When V3S4Se2 (P-3m1) is calculated with LDA (remark: doubtful), the net magnetization is 0.0 μB/atom.
We ran LAK on CoMnAs2 (Pmn21) (at 12 GPa) and found that its net magnetization is 0.8 μB/atom.